Formula & Symmetry & Case & Theory & Energy of substitution [eV] \\
\hline
Al8Mo3 & C2/m, #12 & lead at the aluminum position (PbAl) (site 4 of 4), 1 in 24 & PET-OMat-S (machine-learned potential) & 3.07 \\